First-principles data

Task: estimate the HSE06 result for Zn_i in cubic diamond (C) (defect charge -1, spin magnetic moment 1 μB) (remark: from a small supercell, whose images affect the defect strongly).
Answer: distance from Zn to C (the nearest C) 1.74 Å, stretching force constant between Zn and C (the nearest C) 29.7 eV/Å², distance from Zn to C (the 2nd nearest C) 1.76 Å, stretching force constant between Zn and C (the 2nd nearest C) 22.5 eV/Å², distance from Zn to C (the 3rd nearest C) 1.77 Å and stretching force constant between Zn and C (the 3rd nearest C) 26.1 eV/Å²